r²SCAN run on (010) orthorhombic Zr₂MoBCN surface [Cmcm], slab: large finished: adsorption energy of NH3 by r2SCAN = -0.64 eV